{"compound": "reaction Si3H8* → SiH3SiH2SiH2* + H* on Si-terminated PtSi(011) (axes b < a < c) precovered with 3.8 CH3 per nm²", "system": "1.58 nm² cell", "method": "harmonic transition-state theory on RPBE//rev-vdW-DF2", "log10 of the backward rate constant in s⁻¹ (300 °C, per site at unit coverages)": -4.2}
{"compound": "reaction Co(CH3CH(CH3)NCHCNCH(CH3)CH3)* → Co* + CH3CH(CH3)NCHCNCH(CH3)CH3* on Co/Si-terminated CoSi(100) precovered with 12.8 Si per nm²", "system": "1.56 nm² cell", "method": "harmonic transition-state theory on r2SCAN+rVV10//rev-vdW-DF2", "remark": "the same calculation in rev-vdW-DF2 missed its lab check on clean surfaces' barriers; the surface itself rearranges; the layer rearranges into a higher form than its reference, and a lower one may exist; the path may rise further; only an estimate, as no saddle converged; the slab's lower magnetic state isn't used", "log10 of the backward rate constant in s⁻¹ (300 °C, per site at unit coverages)": 0.6}
{"compound": "reaction Rh(Cp)* + O* → Rh(cyclo[CCHCHCHCH])* + OH* on Rh(100)", "method": "harmonic transition-state theory on RPBE//rev-vdW-DF2", "remark": "an adsorbate's ring lies on the surface, and has nearly left its metal", "log10 of the backward rate constant in s⁻¹ (300 °C, per site at unit coverages)": 2.9}
{"compound": "reaction SiH2I2* → SiH2I* + I* on Si-terminated MnP-type RhSi(011) (axes b < a < c) precovered with 4.4 CH2CHCH2 per nm²", "system": "1.58 nm² cell", "method": "harmonic transition-state theory on RPBE//rev-vdW-DF2", "remark": "the layer rearranges into a higher form than its reference, and a lower one may exist; a lower path may have been missed; the saddle is mainly another motion than the bond's breaking", "log10 of the backward rate constant in s⁻¹ (300 °C, per site at unit coverages)": -6.0, "log10 of the reaction probability per collision from the gas (300 °C, if the layer doesn't block it)": -37.8}
{"compound": "*CH2CH(CH2)NC(CH2)NC(CH2)CH2 decomposition to *CH2C(CH2)NC(CH2)N + *CH2CHCH2 over the Ni/Si-terminated (010) facet of NiSi (lattice constants b < a < c)", "method": "harmonic transition-state theory on rev-vdW-DF2", "remark": "this method missed its lab check on barriers; the surface itself rearranges", "log10 of the backward rate constant in s⁻¹ (300 °C, per site at unit coverages)": 6.5}
{"compound": "the reaction CF2CCHC(CF2)O* → CFCCHC(CF2)O* + F* on Al/Cu-terminated θ-CuAl2(101)", "method": "harmonic transition-state theory on rev-vdW-DF2", "remark": "this method missed its lab check on barriers; the surface itself rearranges", "log10 of the backward rate constant in s⁻¹ (300 °C, per site at unit coverages)": -4.9}
{"compound": "reaction RuCp2* + O* → Ru(cyclo[CCHCHCHCH])(Cp)* + OH* on Ru(10-11)", "method": "harmonic transition-state theory on r2SCAN+rVV10//rev-vdW-DF2", "remark": "the same calculation in rev-vdW-DF2 missed its lab check on barriers; an adsorbate's ring lies on the surface, and has nearly left its metal", "log10 of the backward rate constant in s⁻¹ (300 °C, per site at unit coverages)": -18.2}
{"compound": "reaction Ni(tmeda)Cl* + AlH(CH3)2Cl* → Ni(tmeda)(CH3)Cl* + AlH(CH3)Cl* on Al-terminated Ni2Al3(10-11)", "system": "tmeda: tetramethylethylenediamine", "method": "harmonic transition-state theory on rev-vdW-DF2", "remark": "this method missed its lab check on barriers; a bond is so stretched that an adsorbate may be little more than its pieces; the barrier may be far too high, as the path may not begin at the reactant's lowest pose", "log10 of the backward rate constant in s⁻¹ (300 °C, per site at unit coverages)": 0.0}
{"compound": "Pt(cyclo-CH2CH2CHCHCH2CHCHCH)(CH3)2* → Pt(CH3)2* + cyclo-CH2CH2CHCHCH2CHCHCH* on Pt(111)", "method": "harmonic transition-state theory on rev-vdW-DF2", "remark": "this method missed its lab check on barriers", "log10 of the backward rate constant in s⁻¹ (300 °C, per site at unit coverages)": 3.7}
{"compound": "decomposition of surface-bound BH3 to surface-bound BH2 and H on Mo(321) with 10.8 coadsorbed F atoms per nm²", "system": "1.11 nm² cell", "method": "harmonic transition-state theory on r2SCAN+rVV10//rev-vdW-DF2", "remark": "the same calculation in rev-vdW-DF2 missed its lab check on clean surfaces' barriers", "log10 of the backward rate constant in s⁻¹ (300 °C, per site at unit coverages)": 11.4}
{"compound": "Ir(cyclo[CH2CH2CHCHCH2CHCHCH])(EtCp)* ⟶ Ir(EtCp)* + cyclo[CH2CH2CHCHCH2CHCHCH]* over iridium(100)", "method": "harmonic transition-state theory on rev-vdW-DF2", "remark": "this method missed its lab check on barriers; DFT didn't follow the whole path", "log10 of the backward rate constant in s⁻¹ (300 °C, per site at unit coverages)": -8.3}
{"compound": "surface step SiH2I2* → SiH2I* + I* on the Ni termination of δ-Ni2Si(100) (cell axes b < a < c) covered beforehand with 5.7 CO per nm²", "system": "1.05 nm² cell", "method": "harmonic transition-state theory on RPBE//rev-vdW-DF2", "remark": "the layer rearranges into a higher form than its reference, and a lower one may exist", "log10 of the backward rate constant in s⁻¹ (300 °C, per site at unit coverages)": 2.0, "log10 of the reaction probability per collision from the gas (300 °C, if the layer doesn't block it)": -9.7}
{"compound": "reaction Al(EtCp)I2* → AlI2* + (EtCp)* on Al/Ir-terminated IrAl(110)", "method": "harmonic transition-state theory on RPBE//rev-vdW-DF2", "remark": "further bonds break past the saddle", "log10 of the backward rate constant in s⁻¹ (300 °C, per site at unit coverages)": 5.8, "log10 of the reaction probability per collision from the gas (300 °C)": -0.1}
{"compound": "Cl loss from SiCl4* to give SiCl3* and Cl* on the Si-terminated (112) facet of tetragonal-phase WSi2 already covered by 4.8 Cl adatoms per nm²", "system": "1.24 nm² cell", "method": "harmonic transition-state theory on rev-vdW-DF2", "remark": "this method missed its lab check on clean surfaces' barriers; the surface itself rearranges; the layer rearranges into a higher form than its reference, and a lower one may exist; the barrier may be too high, as the path starts above the reactants' lowest state", "log10 of the backward rate constant in s⁻¹ (300 °C, per site at unit coverages)": -2.8}
{"compound": "splitting of surface-bound SiH2I2 into adsorbed SiHI2 and one hydrogen adatom on the silicon-terminated (110) face of Mo3Si precovered with 7.4 bromine atoms per square nanometer", "system": "1.35 nm² cell", "method": "harmonic transition-state theory on RPBE//rev-vdW-DF2", "remark": "the layer rearranges into a higher form than its reference, and a lower one may exist; an adsorbed state may be short-lived; only an estimate, as no saddle converged", "log10 of the backward rate constant in s⁻¹ (300 °C, per site at unit coverages)": 11.1}
{"compound": "Co(CH2CCH2)(CO)(ads) → Co(CO)(ads) + CH2CCH2(ads) on Co(0001)", "method": "harmonic transition-state theory on r2SCAN+rVV10//rev-vdW-DF2", "remark": "the same calculation in rev-vdW-DF2 missed its lab check on barriers; a ligand is bound by another atom than usual; the program warned about an electronic state; the saddle has no imaginary mode on a rigid slab; its magnetic state may differ from rev-vdW-DF2's", "log10 of the backward rate constant in s⁻¹ (300 °C, per site at unit coverages)": 13.1}
{"compound": "elementary step SiH2Cl2* → SiH2Cl* + Cl* at the Co/Si-terminated (110) surface of CoSi2", "method": "harmonic transition-state theory on RPBE//rev-vdW-DF2", "remark": "it probably has a faster way to split", "log10 of the backward rate constant in s⁻¹ (300 °C, per site at unit coverages)": 0.9, "log10 of the reaction probability per collision from the gas (300 °C)": -12.2}
{"compound": "Al(N(CH3)2)(EtCp)* → Al(EtCp)* + N(CH3)2* at the Al/Ru-terminated RuAl(110) surface", "method": "harmonic transition-state theory on r2SCAN+rVV10//rev-vdW-DF2", "remark": "the same calculation in rev-vdW-DF2 missed its lab check on barriers; the slab's lower magnetic state isn't used", "log10 of the backward rate constant in s⁻¹ (300 °C, per site at unit coverages)": 7.8}
{"compound": "SiH3CH3* dissociation to SiH2CH3* + H* on the Ru/Si termination of CsCl-type RuSi(110), Si-precovered at 14.4 nm⁻²", "system": "0.97 nm² cell", "method": "harmonic transition-state theory on optB88-vdW//rev-vdW-DF2", "remark": "the same calculation in rev-vdW-DF2 missed its lab check on clean surfaces' barriers; the surface itself rearranges", "log10 of the backward rate constant in s⁻¹ (300 °C, per site at unit coverages)": 1.1}
{"compound": "reaction Zr(MeCp)* + H* → Zr* + MeCpH* on Al-terminated D023-ZrAl3(110)", "system": "MeCpH: 1-methylcyclopentadiene", "method": "harmonic transition-state theory on r2SCAN+rVV10//rev-vdW-DF2", "remark": "the same calculation in rev-vdW-DF2 missed its lab check on barriers; the path's real top is probably higher; only an estimate, as no saddle converged", "log10 of the backward rate constant in s⁻¹ (300 °C, per site at unit coverages)": 7.9}
{"compound": "SiH3CH3* dissociation to CH3* and SiH3* on the Si-terminated NbSi2(10-12) surface at a precoverage of 16.9 Nb nm⁻²", "system": "1.53 nm² cell", "method": "harmonic transition-state theory on optB88-vdW//rev-vdW-DF2", "remark": "the same calculation in rev-vdW-DF2 missed its lab check on clean surfaces' barriers; the surface itself rearranges; the layer rearranges into a lower form than its reference; an adsorbed state may be short-lived; the layer is metastable; only an estimate, as no saddle converged; may be too fast, as any rise to the separated fragments isn't counted", "log10 of the backward rate constant in s⁻¹ (300 °C, per site at unit coverages)": 4.9}
{"compound": "the reaction AlH(CH3)2* → AlH(CH3)* + CH3* on Al/Ni-terminated NiAl(110) precovered with 3.7 (Cp) per nm²", "system": "1.64 nm² cell", "method": "harmonic transition-state theory on optB88-vdW//rev-vdW-DF2", "remark": "the same calculation in rev-vdW-DF2 missed its lab check on clean surfaces' barriers; the barrier may be far too high, as the path may not begin at the reactant's lowest pose", "log10 of the backward rate constant in s⁻¹ (300 °C, per site at unit coverages)": 7.9}
{"compound": "the reaction SiHCl3* → SiHCl2* + Cl* on Si-terminated C54-TiSi2(111) precovered with 5.9 I per nm²", "system": "1.36 nm² cell", "method": "harmonic transition-state theory on r2SCAN+rVV10//rev-vdW-DF2", "remark": "the same calculation in rev-vdW-DF2 missed its lab check on clean surfaces' barriers; the surface itself rearranges; an adsorbed state may be short-lived; the layer has a lower arrangement that the search missed; only an estimate, as no saddle converged", "log10 of the backward rate constant in s⁻¹ (300 °C, per site at unit coverages)": -1.2}
{"compound": "reaction Si3H8* → SiH3SiH2* + SiH3* on Si-terminated IrSi(011) (axes b < a < c) precovered with 5.1 F per nm²", "system": "1.57 nm² cell", "method": "harmonic transition-state theory on RPBE//rev-vdW-DF2", "remark": "a bond is so stretched that an adsorbate may be little more than its pieces; the surface itself rearranges; only an estimate, as no saddle converged; further bonds break past the saddle", "log10 of the backward rate constant in s⁻¹ (300 °C, per site at unit coverages)": -9.8}